ordered BiSb₀.₅As₀.₅ (Pm, #6) by PW91 (remark: doubtful: it includes the strain energy of another functional's geometry) → formation energy referenced to the R3m phases of BiSb and BiAs 24.26 meV/atom